{"formula": "aminated m-HfO₂(001) with 3.8 NH₂ and 3.8 OH per nm², all in bridging positions", "case": "recoil ejection of Hf from the surface, outward normal recoil of Hf (5 Hf-O, 1 Hf-N surface bonds, depth 2.15 Å below the top atom), cell area 1.06 nm², 0 K", "xc": "DFT-r2SCAN", "remark": "on a coarse k-mesh that may miss the band edges", "calculated initial band gap of the slab (before the kick) [eV]": 4.31}